First-principles data

Formula & Space group & Method & Result \\
\hline
Ca6Cu2N & P21/c & DFT (r2SCAN) & magnitude of the N quadrupole coupling constant 0.246 MHz; max. NQR freq. (N) 0.234 MHz \\
Al$_2$PtNiTi$_2$ & P$\bar{6}$m2 & DFT (r2SCAN) & magnitude of the Ni quadrupole coupling constant 6.71 MHz; max. NQR freq. (Ni) 3.35 MHz \\
GaRhNiTi & I$\bar{4}$m2 & DFT (r2SCAN) & magnitude of the Ga quadrupole coupling constant 5.59 MHz; max. NQR freq. (Ga) 2.80 MHz \\
Al$_{15}$Mg$_2$La$_2$ & R$\bar{3}$m & DFT (r2SCAN) & magnitude of the Mg quadrupole coupling constant 0.296 MHz; max. NQR freq. (Mg) 0.089 MHz \\
FeMnBaF$_7$ & P2$_1$/c & r2SCAN+U & magnitude of the Mn quadrupole coupling constant 10.3 MHz; max. NQR freq. (Mn) 2.83 MHz; electric field gradient V$_{zz}$ at Fe -2.02 ×10²¹ V/m²; asymmetry parameter of the electric field gradient at Fe 0.28 \\
TiCrLaO$_6$ & P$\bar{3}$1c & r2SCAN+U & magnitude of the Cr quadrupole coupling constant 41.8 MHz; max. NQR freq. (Cr) 20.9 MHz; electric field gradient V$_{zz}$ at Ti 0.61 ×10²¹ V/m²; asymmetry parameter of the electric field gradient at Ti 0.00; magnitude of the Ti quadrupole coupling constant 3.63 MHz; max. NQR freq. (Ti) 0.778 MHz \\
HgRbI & P4/nmm & r2SCAN+rVV10 & magnitude of the I quadrupole coupling constant 16.9 MHz; max. NQR freq. (I) 5.06 MHz \\
BiPd$_9$Ti$_2$ & P4/mmm & DFT (r2SCAN) & magnitude of the Bi quadrupole coupling constant 85.6 MHz; max. NQR freq. (Bi) 14.3 MHz \\
Ca2Ni4GaSn3 & P-4m2 & DFT (r2SCAN) & magnitude of the Ga quadrupole coupling constant 7.85 MHz; max. NQR freq. (Ga) 3.93 MHz \\
ZrInS$_2$ & P$\bar{3}$m1 & DFT (r2SCAN) & magnitude of the Zr quadrupole coupling constant 8.50 MHz; max. NQR freq. (Zr) 2.55 MHz; electric field gradient V$_{zz}$ at S 1.69 ×10²¹ V/m²; asymmetry parameter of the electric field gradient at S 0.00; magnitude of the S quadrupole coupling constant 2.84 MHz; max. NQR freq. (S) 1.42 MHz \\
Ba6SbI3Br2 & C2/m & r2SCAN+rVV10 & magnitude of the Br quadrupole coupling constant 9.25 MHz; max. NQR freq. (Br) 4.65 MHz \\
TiBa$_2$As$_2$ & Ibam & r2SCAN+rVV10 & magnitude of the Ti quadrupole coupling constant 21.1 MHz; max. NQR freq. (Ti) 4.46 MHz; electric field gradient V$_{zz}$ at As 6.49 ×10²¹ V/m²; asymmetry parameter of the electric field gradient at As 0.51; magnitude of the As quadrupole coupling constant 48.8 MHz; max. NQR freq. (As) 25.5 MHz \\